Simulation summary

- tetragonal Mn$_{4}$RbAs$_{3}$ (P4/mmm, No. 123): r2SCAN+rVV10 calculated density 4.95 g/cc, ΔE vs. competing phases -52 meV per atom, cohesive energy per atom 3.54 eV atom⁻¹